DFT results

[ωB97M-V/SMD//B3LYP-D4] aqueous-phase HCl attack that cleaves the Zr–O bond of the Zr-silicate model cluster Zr(OSiH₃)₂(OH)-OSiH₃, 3 further explicit waters, etchant at 1 mol/L, its parts already together, a path on which the metal first binds the new group (remark: this method missed its lab check; includes the metal's uptake of water; the metal may hold too few waters; forms with a further bridge, which can be much lower, were left out): E_el(product complex) − E_el(separated reactants) = -116.7 kJ mol⁻¹
[ωB97M-V/SMD//B3LYP-D4] aqueous cleavage of the Si-Si bond of Si(OH)F-Si on an edge of a ten-atom silicon cage capped with H, as on a (100) face (a cluster model of silicon), by HF with H₃O⁺, 3 further explicit waters, etchant at 1 mol/L, its parts already together, associative path (remark: this method missed its lab check): E_el(product complex) − E_el(separated reactants) = -151.4 kJ mol⁻¹
[ωB97M-V/SMD//B3LYP-D4] aqueous cleavage of the Si-As bond of SiH2(OH)-AsH2 (a cluster model of arsenic-doped silicon) by water (helped by NH3), 3 further explicit waters, etchant at 1 mol/L, associative path (remark: this method missed its lab check): E_el(product complex) − E_el(separated reactants) = -101.0 kJ mol⁻¹
[ωB97M-V/SMD//B3LYP-D4] F⁻ attack on a SiF₃-OSiH₃ cluster representing SiO₂ with Si–O bond rupture in aqueous medium, 2 further explicit waters, etchant at 1 mol/L, associative path (remark: this method missed its lab check): E_el(product complex) − E_el(separated reactants) = -102.2 kJ mol⁻¹